Computed values

## HI on O-precovered Ru(0001) (11.8 O/nm²), surface cell area 1.02 nm²
r²SCAN+rVV10//rev-vdW-DF2 results
remark: the same calculation in rev-vdW-DF2 missed its lab check on clean surfaces
Ead (negative = bound): -0.72 eV

## bare α-quartz SiO2(0001), closed by siloxane bridges, band of the wag of CH2 bonded to C and N (mixed with the umbrella of CH3 bonded to C; 4 modes per cell) at the reacting site after the step Hf(NEtMe)4 → Hf(NEtMe)3* + NEtMe*, cell area 1.4 nm²
r²SCAN+rVV10 results
remark: such values missed their lab check in r2SCAN+rVV10; the product may have lower forms
intensity-weighted mean harmonic frequency: 1370 cm^-1
ω_harm (D in place of H): 1036 cm^-1

## low-density a-InGaZnO₄ (ρ = 5.53 g/cm³), 9 non-hydroxyl O atoms (those within 4 Å of the defect) at interstitial H (charge -1; as a hydroxyl; nearest metals Zn at 2.3 Å, Zn at 2.4 Å, Ga at 3.0 Å, In at 3.0 Å and Zn at 3.0 Å)
r2SCAN results
remark: not checked against measurements; a learned potential made the glass; metals trap two of the electrons, and in HSE06 such forms are almost never as stable as charge +1; includes a lasting rearrangement of the glass; without the cell's charged background, about 0.2 eV higher per unit of positive charge
initial-state ⟨EB(defect) − EB(no defect)⟩ for the O 1s level of the same atoms: -0.29 eV

## dissociation of Si₃H₈* into SiH₃SiHSiH₃* and H* on the Si-terminated C54 TiSi₂(111) surface precovered with 10.3 Cl atoms/nm², surface cell area 1.36 nm²
optB88-vdW//rev-vdW-DF2 results
remark: not checked against measurements; the surface itself rearranges; the layer rearranges into a lower form than its reference; an adsorbed state may be short-lived; it may split as it lands; the layer rearranges into a higher form than its reference, and a lower one may exist; the layer has a lower arrangement that the search missed; may include a further rebuilding of the surface
energy change of the surface reaction, each species adsorbed on its own: 0.13 eV

## neutral Li atom interacting with a neutral Y atom in vacuum, lowest-lying state found, measured from the free-atom dissociation limit
scalar-relativistic PBE0 results
remark: not checked against measurements
interaction energy at a separation of 0.1 Å: 8117.0 eV
interaction energy at a separation of 0.125 Å: 5620.2 eV
interaction energy at a separation of 0.15 Å: 4067.2 eV
interaction energy at a separation of 0.2 Å: 2352.3 eV
interaction energy at a separation of 0.25 Å: 1512.7 eV
interaction energy at a separation of 0.3 Å: 1047.5 eV

## wurtzite ZnO, Al interstitial, μi = μi(pure element) for every species
r²SCAN with HSE06 band edges results
remark: a lower state may be missing; an unsure finite-size correction; not checked against measurements
midgap formation energy: -2.62 eV
lowest-formation-energy charge state at midgap: 3 e

## first transition state in the aqueous cleavage of the Ge-F bond of [GeF4-F]⁻ by acid hydrolysis with H3O⁺, 3 further explicit waters, etchant at 1 mol/L, associative path; at this point: Ge-O forms
B3LYP-D4/C-PCM results
remark: a structure keeps a stray imaginary mode
length of the Ge–F bond to the leaving group: 1.759 Å
magnitude of the unstable-mode frequency: 44 cm^-1
d(Ge–O) of the forming bond: 3.233 Å
angle of the bond being formed to the leaving-group bond: 169 °

## otherwise clean Si(001)-(2×1) surface, reaction GeH3* → GeH2* + H* (decomposition of an adsorbed fragment; the group's H moves to a surface Si atom that is three or more bonds from its site, and its Ge atom bonds to a surface Si atom that is two bonds from its site) at the two atoms of one dimer (Si-GeH3 and Si-H), 2.36 nm² surface cell
r²SCAN+rVV10 results
remark: not checked against measurements
ΔEr to the product at the lowest-energy site found: -1.05 eV

## tetragonal (P42/nmc) HfO2 with Sc on 6.25% of the cation sites and W on 3.12% of the cation sites, stress-free, one quasi-random Hf29Sc2WO64 cell
r²SCAN+rVV10 results
average QTAIM atomic charge of Sc: 2.14 e
average QTAIM atomic charge of Hf: 2.74 e
average QTAIM atomic charge of W: 3.09 e
average QTAIM atomic charge of O: -1.36 e

## amorphous SiN:H containing 20 at.% hydrogen (modeled as Si₄₄N₆₂H₂₆), reaction Si-N + CH3OH → Si-OCH3 + H-N of one molecule with one Si-N bond, single representative site, originally r(Si–N) = 1.76 Å, 4 N on the target Si, 3 Si on the leaving N, angles to the bond 120°/122°, molecule alongside prior to reaction
r²SCAN+rVV10 results
remark: the glass is a bond-switching model; other bonds change too
internuclear distance r between the attacked silicon and the leaving nitrogen: 1.76 Å
Si(attacked)–O(molecule) distance: 5.35 Å
O–H distance (O from the molecule, H the transferred atom): 0.98 Å
distance between the leaving N and the transferred H: 4.34 Å

## clean (100) face of TiN versus amorphous Si₃N₄ carrying 4.3 NH₂ and 4.3 NH groups per square nanometer, initial uptake of RuO4 after the inhibitor pyridine (100 Pa; a layer with a one-molecule gap in each cell wherever it stays), partial pressure of the precursor: 10 Pa
transition-state theory on r²SCAN+rVV10 (no better than guessing on published processes) results
remark: this method missed its lab check on sticking probabilities; first steps on ideal surfaces, not a film's selectivity; one patch of a glass that a learned potential made; the limits are for a further step that takes 1 s or no time; the slab has a lower form; this approach missed its lab check on selectivity; uptake on TiN(100) may be too high
lower limit of the base-10 logarithm of the rate of uptake on TiN(100) relative to that on Si₃N₄ at 150 °C: 7.5
lower limit of the base-10 logarithm of the rate of uptake on TiN(100) relative to that on Si₃N₄ at 250 °C: 6.9
lower limit of the base-10 logarithm of the rate of uptake on TiN(100) relative to that on Si₃N₄ at 350 °C: 6.4
upper estimate of the log10 relative uptake rate, TiN (100) versus Si₃N₄, at 150 °C: 10.4
upper estimate of the log10 relative uptake rate, TiN (100) versus Si₃N₄, at 250 °C: 9.2
upper estimate of the log10 relative uptake rate, TiN (100) versus Si₃N₄, at 350 °C: 8.4

## gaseous IrCl3, name: iridium trichloride
ωB97M-V//ωB97X-D3(BJ) results
remark: not checked against measurements
first vertical ionization energy: 9.90 eV
VEA: 3.29 eV

## polar orthorhombic (Pca21) Hf₀.₅Zr₀.₅O₂ with Ni on 9.38% of the cation sites and compensating vacancies on 4.69% of the O sites, fully relaxed Zr₁₅Hf₁₄Ni₃O₆₁ supercell, one special quasi-random structure
r²SCAN+rVV10 results
mean static dielectric constant at fixed strain: 22.9
κ along the long axis a (static, fixed strain): 19.4
strain-clamped static dielectric constant εbb: 23.5
static dielectric constant along the polar c axis at fixed strain: 25.8

## wurtzite GaN (P6₃mc, #186), complex of a H interstitial and P incorporated on the N sublattice, charge state 0, total spin 1/2, point group approx. Cs
PBEsol on HSE06 geometries results
remark: this charge is never the stable one
total gallium spin population: 0.27 electrons
total hydrogen spin population: 0.32 electrons
total nitrogen spin population: 0.25 electrons
total phosphorus spin population: 0.15 electrons

## amorphous WO₃ with an OH density of 4.1 nm⁻², as a model of native W oxide, reaction pyridine → C5H5N(H)* (in which the surface's O-H bond parts, with what it took from the surface in brackets), at a gas pressure of 10 Pa, in a 1.46 nm² simulation cell
transition-state theory on ωB97M-V//r²SCAN+rVV10 results
remark: r2SCAN+rVV10 missed its lab check on sticking probabilities; no saddle was found; one patch of a glass that a learned potential made; the product can fall back, so it assumes a further step that takes 1 s
lg(r_net / s⁻¹) per site, competing pathways excluded, T = 150 °C: 2.7
lg(r_net / s⁻¹) per site, competing pathways excluded, T = 250 °C: -0.2
lg(r_net / s⁻¹) per site, competing pathways excluded, T = 350 °C: -2.2
lg(r_net / s⁻¹) per site, competing pathways excluded, T = 450 °C: -3.6

## free-standing 1T-HfS₂ monolayer with As at the S site
HSE06 results
remark: such sites, shapes and spins missed their lab check
spin magnetic moment per supercell, charge state 0: 1 μ_B
shortest As–Hf interatomic distance at charge 0: 2.73 Å
Bader charge of As for the defect in charge state 0: -0.89 e
spin magnetic moment per supercell, charge state -1: 0.0 μ_B
shortest As–Hf interatomic distance at charge -1: 2.61 Å
Bader charge of As for the defect in charge state -1: -1.22 e